DFT results

gaseous NbCl5(AsH3), name: (arsine)pentachloroniobium; ωB97M-V//ωB97X-D3(BJ); Cl 3p character of the vertically ionized orbital: 52 %; As 4p character of the vertically ionized orbital: 30 %; As 4s character of the vertically ionized orbital: 7 %; H 1s character of the vertically ionized orbital: 6 %; hole-orbital RMS radius (vertical ionisation): 2.4 angstrom
gaseous BCl2(NCO), name: dichloro(isocyanato)borane; ωB97M-V//ωB97X-D3(BJ); Cl 3p character of the vertically ionized orbital: 61 %; N 2p character of the vertically ionized orbital: 25 %; O 2p character of the vertically ionized orbital: 11 %; hole-orbital RMS radius (vertical ionisation): 2.2 angstrom
gaseous GeCl2(SMe2), name: dichloro(dimethyl sulfide)germanium; ωB97M-V//ωB97X-D3(BJ); Cl 3p character of the vertically ionized orbital: 32 %; Ge 4s character of the vertically ionized orbital: 24 %; Ge 4p character of the vertically ionized orbital: 22 %; S 3p character of the vertically ionized orbital: 16 %; hole-orbital RMS radius (vertical ionisation): 2.2 angstrom
gaseous HCl, name: hydrogen chloride; ωB97M-V//ωB97X-D3(BJ); Cl 3p character of the vertically ionized orbital: 100 %; hole-orbital RMS radius (vertical ionisation): 1.1 angstrom
gaseous WOCl4, name: tetrachlorooxotungsten; ωB97M-V//ωB97X-D3(BJ); Cl 3p character of the vertically ionized orbital: 100 %; hole-orbital RMS radius (vertical ionisation): 2.5 angstrom
gaseous HfCl4(AsH3), name: (arsine)tetrachlorohafnium; ωB97M-V//ωB97X-D3(BJ); Cl 3p character of the vertically ionized orbital: 50 %; As 4p character of the vertically ionized orbital: 33 %; As 4s character of the vertically ionized orbital: 8 %; H 1s character of the vertically ionized orbital: 7 %; hole-orbital RMS radius (vertical ionisation): 2.5 angstrom